Calculated properties

According to r2SCAN+rVV10, the reaction O-H* + SiMe2(tBu)(NMe2) → O-SiMe2(tBu)* + HNMe2 (SiMe2(tBu)(NMe2) = (tert-butyl)(dimethylamino)dimethylsilane) on a-SiO2 with a surface OH coverage of 4.1 per nm² (slab cell with a surface area of 1.45 nm²) (remark: one patch of a glass that a learned potential made; the slab has a lower form) has a length of the Si-O bond created by the reaction, measured in the product of 1.65 Å.